First-principles data

[DFT-PBE] BN, sheet: ionization potential = 5.8 eV
[DFT-r2SCAN] alpha-germanium, (111) surface plane, 6.5 Å film with H-terminated surfaces: ionization potential = 4.8 eV
[DFT-HSE06] rhombohedral PbCdSSe in R3m, rhombohedral, (11-20) surface plane, 8.3 Å thick: ionization potential = 5.7 eV
[DFT-r2SCAN] Bi2OS2, 2D slab: ionization potential = 5.1 eV
[PBE+D3(BJ)] rhombohedral YBiSSe2 in R3m, rhombohedral, 2D slab, number of layers: 1 (remark: doubtful): ionization potential = 5.8 eV
[DFT-HSE06] SnSSe, 2D slab (remark: doubtful): ionization potential = 6.5 eV
[PBE0@PBE] monoclinic PbSnBr4 in C2/m, monoclinic, 2D slab, number of layers: 2: ionization potential = 7.4 eV
[HSE06@PBE] orthorhombic ordered In0.5Ga0.5Se in Pmn21, orthorhombic, 2D slab, number of layers: 1: ionization potential = 6.4 eV
[DFT-PBE] BiSeI in Pnma, (010) surface, 4.2 Å film: ionization potential = 6.0 eV [experimental value: BiSeI (Pnma): ionisation energy = 6.3 eV (approximate, BiOI contamination on sample surface)]
[HSE06@PBE] tetragonal CdTeMoO6 in P-421m, tetragonal, 2D slab, number of layers: 2: ionization potential = 8.9 eV
[rev-vdW-DF2] 2H-tungsten ditelluride, 2D slab, number of layers: 3: ionization potential = 4.8 eV
[WC] orthorhombic In2GaNAs2 in Imm2, orthorhombic, (100) surface plane, 7.8 Å thick: ionization potential = 4.9 eV
[DFT-PBEsol] Ga2Al2P3Cl3, film with its surfaces parallel to the (100) planes, approximately 10 Å thick, indexed in the ordered unit cell, with N on the outermost P sites: ionization potential = 6.5 eV
[DFT (LDA)] rock-salt SnTe in Fm-3m, (001) surface, 9.4 Å film: ionization potential = 4.3 eV
[DFT-r2SCAN] trigonal Si3H in P-3m1, trigonal, 2D slab, number of layers: 2: ionization potential = 4.8 eV
[HSE06@PBE] trigonal GeBrI in P3m1, trigonal, 2D slab, number of layers: 3 (remark: doubtful): ionization potential = 5.6 eV
[PBE+D4] B1 potassium fluoride, (001) surface plane, 10.6 Å thick: ionization potential = 6.0 eV [experimental value: KF (Fm-3m): ionisation energy = 10.44 eV (photoelectric threshold)]
[DFT-r2SCAN] ZnSnO3 in C2/m, (001) surface, 15.3 Å film: ionization potential = 8.0 eV
[HSE06@PBE] orthorhombic ordered Hf0.5Zr0.5O2 in Cmmm, orthorhombic, (010) surface plane, 13.8 Å thick: ionization potential = 8.6 eV
[DFT-PBEsol] trigonal GeSi2C2Sn in P3m1, trigonal, (11-20) surface plane, 3.5 Å thick: ionization potential = 5.1 eV
[revPBE+D3(BJ)] BP, sheet: ionization potential = 5.0 eV
[DFT-HSE06] trigonal Al2AsBi in P3m1, trigonal, (11-20) surface plane, 8.5 Å thick: ionization potential = 5.0 eV
[DFT (LDA)] vacancy-ordered double perovskite rubidium hexabromostannate, (111) surface plane, 6.4 Å thick: ionization potential = 6.3 eV
[PBEsol+D3(BJ)] monoclinic Mg2ZnO3 in P21/m, monoclinic, (100) surface plane, 5.1 Å thick: ionization potential = 6.6 eV